Computed values

| Crystal | Case | Method | Lowest ω$_{harm}$ [1/cm] |
|---|---|---|---|
| gaseous Cu(C5H2F7N2)2 (C5H2F7N2 has SMILES N=C(C(F)=C([NH-])C(F)(F)F)C(F)(F)F) | from the crystal with space group P21/c, 4 formula units per primitive cell | rev-vdW-DF2 | 17 |
| gaseous Al(acac)3 | from the crystal with space group P21/c, 4 formula units per primitive cell | rev-vdW-DF2 | 13 |
| gaseous Pd(C8H11O2)2 (C8H11O2 has SMILES CC(=O)C1=C([O-])CCCC1) | from the crystal with space group Pbca, 4 formula units per primitive cell | rev-vdW-DF2 | 20 |